First-principles data

Na3GaH6 [Fm-3m] by PBEsol → Poisson's ratio (Hill average) 0.378, longitudinal speed of sound in a polycrystal 4.514 km/s, transverse speed of sound in a polycrystal 1.996 km/s, elastic Debye temperature 296.6 K
Ga2Te5 (digallium pentatelluride) [C2/m] by r2SCAN+D3(BJ) (remark: doubtful) → Poisson's ratio (Hill average) 0.241
ScPt4Au [F-43m] by MACE-MPA-0 (machine-learned potential) → Poisson's ratio (Hill average) 0.351, longitudinal speed of sound in a polycrystal 3.914 km/s, transverse speed of sound in a polycrystal 1.874 km/s, elastic Debye temperature 242.2 K
Sc3SiC [Pm-3m] by LDA → Poisson's ratio (Hill average) 0.189